amorphous SiO<sub>2</sub> surface with an OH density of 4.1 nm⁻², reaction O-H* + Ru(chd)(CO)3 → O-Ru(CO)3(chd·H)* (Ru(chd)(CO)3 = tricarbonyl(1,3-cyclohexadiene)ruthenium) at a full inhibitor layer of (dimethylamino)trimethylsilane (bound by SiMe3(NMe2) + H* → SiC3H9* + C2H7N; 2.8 per nm²), supercell area of 1.45 nm² by rev-vdW-DF2//r²SCAN+rVV10 (remark: not checked against measurements; from a constrained structure, not a true saddle; one patch of a glass that a learned potential made; the slab has a lower form) => E<sub>TS</sub> relative to the separated reactants 4.38 eV, barrier height measured from the adsorbed state 4.82 eV, E<sub>TS</sub>(inhibited) − E<sub>TS</sub>(uninhibited), each at its best site 4.42 eV